{"formula": "intergranular phosphorus diffusion along the Σ3(111)[1-10] symmetrical tilt boundary in fcc copper", "xc": "RPBE", "remark": "the same calculation in r2SCAN missed its lab check", "migration barrier of the pair of substitutional P and a vacancy on Cu sites (along [1-10]) [eV]": 0.50, "migration barrier of the pair of substitutional P and a vacancy on Cu sites (along [11-2]) [eV]": 0.50, "migration barrier of the P interstitial or interstitialcy (along [1-10]) [eV]": 0.30, "migration barrier of the P interstitial or interstitialcy (along [11-2]) [eV]": 0.30}
{"formula": "polar Pca2₁ phase of Hf0.25Zr0.75O2 with 6.25 cat.% Sc and compensating vacancies on 1.56% of O sites", "case": "zero pressure, single Zr23Hf7Sc2O63 SQS realization, uniform (no nucleation or domain walls) switching through the tetragonal phase", "xc": "HSE06 on r2SCAN+rVV10 geometries", "remark": "not checked against measurements", "switching barrier [meV per formula unit]": 34.9}
{"formula": "Cl on O's site in amorphous Ga-Zn oxide (Ga:Zn = 2:1)", "xc": "DD-PBE0", "remark": "a learned potential made the glass; not checked against measurements", "standard deviation over sites of the Fermi level, counted upwards from the conduction band minimum, at which the ion takes two electrons and parts into a neutral O vacancy and a distant ion (charge +1) [eV]": 0.37}
{"formula": "the gas-phase protolysis SnCl2 + H2O2 → Sn(OOH)Cl + HCl", "xc": "collision-limit rate theory on ωB97M-V//ωB97X-D3(BJ)", "remark": "this method missed its lab check on rates; no saddle was found, and the real rate may be far lower; a second search found a slower path, over a saddle", "log10 of an upper bound on the rate constant in cm³ molecule⁻¹ s⁻¹ (100 °C, high-pressure limit)": -16.9, "log10 of an upper bound on the rate constant in cm³ molecule⁻¹ s⁻¹ (200 °C, high-pressure limit)": -15.5, "log10 of an upper bound on the rate constant in cm³ molecule⁻¹ s⁻¹ (300 °C, high-pressure limit)": -14.5, "log10 of an upper bound on the rate constant in cm³ molecule⁻¹ s⁻¹ (400 °C, high-pressure limit)": -13.8}